Computed values

Formula & Case & Method & Remark & Electric quadrupole coupling constant C_Q of the O-17 nucleus [MHz] & EFG asymmetry parameter η \\
\hline
low-density amorphous InGaZnO$_4$ (5.53 g/cm³) & O atom (bonded to 1 In and 2 Ga at 1.84 to 2.32 Å), defect-free, quenched sample 2 & r2SCAN meta-GGA & such values missed their lab check; a learned potential made the glass & 5.81 & 0.56 \\